crystal & symmetry & case & method & remark & result \\
\hline
InBP$_{2}$ & R3m, no. 160 & $\mathrm{Te_{P}}$ center (4-fold site), substituted fraction x = 1/14 & AM05 & doubtful: it includes the strain energy of another functional's geometry & substitution energy 1.80 eV \\
MoGaSi(0001) surface & P3$_{2}$12, no. 153 & slab thickness = 8.8 Å & RPBE & - & density of states within about 0.2 eV of the Fermi energy 0.660 states/eV per atom \\
CoZnAsBr(11$\bar{2}$0) surface & R3m, no. 160 & slab thickness = 7.0 Å & RPBE & doubtful & density of states within about 0.2 eV of the Fermi energy 0.466 states/eV per atom \\
TiRuIrAl & Cmm2, no. 35 & neutral $\mathrm{Ir_{Ti}}$ center, biaxial ε$_{∥}$ = +3.6% on (110), 32 atoms/cell & r²SCAN & doubtful & net spin magnetic moment per cell 0.475 Bohr magnetons; maximum site-projected spin moment 0.151 Bohr magnetons \\
CdZn$_{5}$S$_{6}$ & P3m1, no. 156 & $\mathrm{Cu_{Zn}}$ center (site 3 of 5), substituted fraction x = 1/15 & GGA-PBE & doubtful: the moment doesn't fit the electron count, so bands are partly filled on this k-mesh & net spin magnetic moment per cell 0.748 Bohr magnetons; maximum site-projected spin moment 0.243 Bohr magnetons \\
ZrCuInBi & P4/nmm, no. 129 & - & optB88-vdW & doubtful: it includes the strain energy of another functional's geometry & E$_{f}$ -0.06 eV/atom \\
Nb4C2PS & P-6m2 & B substituting for C, under +2.4% of biaxial strain in the (0001) plane, 1 in 8 & RPBE & - & density of states within about 0.4 eV of the Fermi energy 0.383 states/eV per atom \\
Sr4Sb4Bi3P & I4mm & - & LAK & - & density of states within about 0.4 eV of the Fermi energy 0.309 states/eV per atom \\